First-principles data

Compound & Functional & Remark & 298 K reaction enthalpy [kJ/mol] \\
\hline
gas-phase ligand-exchange reaction AlH(CH$_{3}$)$_{2}$ + SiH$_{2}$Cl$_{2}$ → AlH$_{2}$(CH$_{3}$) + SiHCl$_{2}$CH$_{3}$ & CCSD(T)//ωB97X-D3(BJ) & not checked against measurements & -13.8 \\